Calculated properties

crystal	space group	case	functional	remark	result
interstitial La in amorphous ZrB<sub>2</sub>	-	relaxed from the largest voids, mean over sites	r2SCAN	a learned potential made the glass	Bader charge of La (at rest) 0.93 e; Bader volume of La (at rest) 20.2 Å³; magnetic moment of La (at rest) 0 μB; distance from La to its nearest atom (at rest) 2.56 Å
Re	P63/mmc	La migration by the vacancy mechanism, on Re's site, paired with a vacancy of Re	r2SCAN	-	Bader charge of La (at the transition state) 0.88 e; magnetic moment of La (at the transition state) 0 μB; relaxation volume (at the transition state) 7.8 Å³; shortest La-Re distance (at the transition state) 2.66 Å